Au diffusion along the Σ11 symmetric tilt grain boundary of fcc Ir with boundary plane (113) and tilt axis [1-10]
functional: DFT (PBEsol)
remark: the same calculation in r2SCAN missed its lab check
migration barrier of the pair of substitutional Au and a vacancy on Ir sites (along [1-10]): 1.72 eV
migration barrier of the pair of substitutional Au and a vacancy on Ir sites (along [33-2]): 2.76 eV